{"formula": "WTiSi₂", "sg": "Pmc2₁, #26", "case": "+0.75% uniaxial strain along [010]", "xc": "PET-OMat-S (machine-learned potential)", "energy relative to the unstrained cell [meV/atom]": 0.797, "uniaxial stress, positive in tension [GPa]": 2.431}
{"formula": "w-AlN", "case": "+0.8% uniaxial strain along [11-20]", "xc": "DFT (PBE)", "energy relative to the unstrained cell [meV/atom]": 0.666, "uniaxial stress, positive in tension [GPa]": 2.461}
{"formula": "ordered Sn₀.₁₂₅Si₀.₃₇₅Ge₀.₅", "sg": "Amm2, #38", "case": "+2.4% uniaxial strain along [010], other dimensions held", "xc": "DFT (PBEsol)", "energy relative to the unstrained cell [meV/atom]": 5.249, "uniaxial stress, positive in tension [GPa]": 3.102}
{"formula": "ordered Mg₀.₅Cd₀.₅S", "sg": "P3m1, #156", "case": "+4.5% uniaxial strain along [11-20], other dimensions held", "xc": "BLYP", "energy relative to the unstrained cell [meV/atom]": 11.72, "uniaxial stress, positive in tension [GPa]": 3.167}
{"formula": "pyrite-type CdS₂", "sg": "Pa3̄, #205", "case": "+1% uniaxial strain along [111]", "xc": "DFT (PBEsol)", "energy relative to the unstrained cell [meV/atom]": 0.415, "uniaxial stress, positive in tension [GPa]": 0.695}
{"formula": "monoclinic AlNbO₄", "case": "+0.5% uniaxial strain along [100]", "xc": "DFT (PBE)", "energy relative to the unstrained cell [meV/atom]": 0.172, "uniaxial stress, positive in tension [GPa]": 1.029}
{"formula": "Ti₂PtPdSi₂", "sg": "Pmn2₁, #31", "case": "+2.4% uniaxial strain along [001], other dimensions held", "xc": "DFT (PBE)", "energy relative to the unstrained cell [meV/atom]": 8.109, "uniaxial stress, positive in tension [GPa]": 7.211}
{"formula": "Hg₂Zn₃SeTe₄", "sg": "Imm2, #44", "case": "-3% biaxial strain in the (001) plane", "xc": "DFT-LDA", "remark": "doubtful", "energy relative to the unstrained cell [meV/atom]": 10.46}
{"formula": "ordered GaP₀.₄As₀.₆", "sg": "I4̄m2, #119", "case": "-0.5% uniaxial strain along [100]", "xc": "PET-OMAD-S+D3(BJ) (machine-learned potential)", "energy relative to the unstrained cell [meV/atom]": 0.159, "uniaxial stress, positive in tension [GPa]": -0.515}
{"formula": "PdNi₉Al₂", "sg": "P4/mmm, #123", "case": "-1% biaxial strain in the (001) plane", "xc": "PET-OMat-S (machine-learned potential)", "energy relative to the unstrained cell [meV/atom]": 1.541, "mean in-plane stress, positive in tension [GPa]": -2.202}
{"formula": "Sb₂S₃", "case": "two-dimensional crystal, +2.25% biaxial strain in its plane", "xc": "PET-OMAD-S (machine-learned potential)", "energy relative to the unstrained cell [meV/atom]": 4.366, "mean in-plane stress, positive in tension [N/m]": 0.721}
{"formula": "BaAg₂Pb", "sg": "R3̄m, #166", "case": "-1% uniaxial strain along [0001]", "xc": "DFT (PBEsol)", "remark": "doubtful", "energy relative to the unstrained cell [meV/atom]": 0.344}
{"formula": "In3PAsSb", "sg": "Imm2", "case": "-0.75% biaxial strain in the (001) plane", "xc": "PET-OMAD-S (machine-learned potential)", "energy relative to the unstrained cell [meV/atom]": 0.645, "mean in-plane stress, positive in tension [GPa]": -0.480}
{"formula": "YScSi2O7", "sg": "C2", "case": "+2.4% biaxial strain in the (001) plane", "xc": "DFT (PBEsol)", "energy relative to the unstrained cell [meV/atom]": 9.328, "mean in-plane stress, positive in tension [GPa]": 5.070}
{"formula": "ordered Mg₀.₈₇₅Zn₀.₁₂₅O", "sg": "Cmmm, #65", "case": "-1.5% uniaxial strain along [100]", "xc": "PET-OMAD-S+D3(BJ) (machine-learned potential)", "energy relative to the unstrained cell [meV/atom]": 2.124, "uniaxial stress, positive in tension [GPa]": -5.022}
{"formula": "Si₂CGe", "sg": "R3m, #160", "case": "+0.5% biaxial strain in the (0001) plane", "xc": "DFT (PBE)", "remark": "doubtful", "energy relative to the unstrained cell [meV/atom]": 0.224}
{"formula": "Al₂NP", "sg": "P3m1, #156", "case": "-1% biaxial strain in the (0001) plane", "xc": "r2SCAN meta-GGA", "energy relative to the unstrained cell [meV/atom]": 2.535, "mean in-plane stress, positive in tension [GPa]": -2.668}
{"formula": "AlYO₃", "sg": "P3m1, #156", "case": "+2% biaxial strain in the (0001) plane, other dimensions held", "xc": "DFT (PBEsol)", "energy relative to the unstrained cell [meV/atom]": 10.79, "mean in-plane stress, positive in tension [GPa]": 7.245}
{"formula": "AuCuSn₂", "sg": "P3̄m1, #164", "case": "+1.5% uniaxial strain along [1-100]", "xc": "DFT (PBE)", "energy relative to the unstrained cell [meV/atom]": 0.336, "uniaxial stress, positive in tension [GPa]": 0.589}
{"formula": "ScCu₃In₂O₆", "sg": "C2/m, #12", "case": "+1.6% biaxial strain in the (001) plane", "xc": "PET-OMat-S (machine-learned potential)", "energy relative to the unstrained cell [meV/atom]": 3.841, "mean in-plane stress, positive in tension [GPa]": 2.712}
{"formula": "MnCo", "sg": "P4/mmm, #123", "case": "-3% biaxial strain in the (110) plane", "xc": "MEAM (force field)", "energy relative to the unstrained cell [meV/atom]": 13.42, "mean in-plane stress, positive in tension [GPa]": -6.584}
{"formula": "hcp Cu", "sg": "P63/mmc", "case": "+2.25% biaxial strain in the (10-10) plane", "xc": "MEAM (force field)", "energy relative to the unstrained cell [meV/atom]": 7.992, "mean in-plane stress, positive in tension [GPa]": 4.665}
{"formula": "Y₃TaO₇", "sg": "Cmcm, #63", "case": "+2% biaxial strain in the (001) plane, other dimensions held", "xc": "PET-OMat-S (machine-learned potential)", "energy relative to the unstrained cell [meV/atom]": 11.15, "mean in-plane stress, positive in tension [GPa]": 6.336}
{"formula": "CoPtNi", "sg": "Imm2, #44", "case": "+1.5% uniaxial strain along [100], other dimensions held", "xc": "EAM (force field)", "energy relative to the unstrained cell [meV/atom]": 2.414, "uniaxial stress, positive in tension [GPa]": 4.207}